Simulation summary

Q: What does PBEsol give for bismuth arsenate in I4$_{1}$/a, No. 88?
A: The elastic constant C33 is 183.6 GPa, the elastic constant C44 is 45.26 GPa, the Poisson's ratio (Hill average) is 0.350, the longitudinal speed of sound in a polycrystal is 5.157 km/s, the transverse speed of sound in a polycrystal is 2.478 km/s and the elastic Debye temperature is 355.9 K.